1. AgCu3 (P4/mmm), (110) surface, 7.6 Å film: BEEF-vdW (remark: doubtful) density of states within about 0.2 eV of the Fermi level 0.343 states/eV per atom